Computed values

According to SevenNet-0 (machine-learned potential), Pt5Au (P4/mmm) (+2.4% biaxial strain parallel to (001), zero out-of-plane strain) has an energy difference ΔE with respect to the unstrained lattice of 24.72 meV per atom and an average in-plane stress (tensile positive) of 9.567 GPa.

According to LDA, Bi4Sb2S3 (P-3m1) (+0.75% biaxial strain parallel to (0001)) has an energy difference ΔE with respect to the unstrained lattice of 0.819 meV per atom and an average in-plane stress (tensile positive) of 0.725 GPa.